hafnium zirconium oxide (HfZr5O6) (space group #189) by DFT-r2SCAN => energy of mixing from ZrO and HfO in the P-62m structure -6.887 meV/atom
ordered Hf0.5Zr0.5O (space group #150) by optB86b-vdW (remark: doubtful: it includes the strain energy of another functional's geometry) => energy of mixing from ZrO and HfO in the P-62m structure 2.192 meV/atom